Computed values

crystal	space group	functional	result
KBaOsO4	I4mm, #107	DFT (r2SCAN)	m_h* (ab plane) 3.0 mₑ; m_h* along c 13 mₑ
C9H10ClF2NPd	P-1	r2SCAN+rVV10	conduction-band effective mass 9.20 mₑ
Sr2Pt4CuSn3	P-4m2	DFT (r2SCAN)	DOS(E_F) (with SOC) 0.48 per eV per atom
ZnPdF4	C2/c, #15	DFT (r2SCAN)	Curie-Weiss temperature θ_CW 9.0 K
Ca2MgAg5	I4/mmm, #139	DFT (r2SCAN)	4d orbital population per Ag atom (occupied states) 9.9; occupied Ag 4d band center relative to the Fermi level -4.96 eV
Ta3B2P	P63/mmc, #194	DFT (r2SCAN)	absorptive part ε_2 of the interband dielectric function averaged from 800 to 2500 nm 37
Sr2Ni2Rh	Immm, #71	DFT (r2SCAN)	interband ε_2 at 3 eV 12; interband ε_2 at 5 eV 4.7
La2Ni2Al3	C2/m, #12	DFT (r2SCAN)	bulk modulus 82 GPa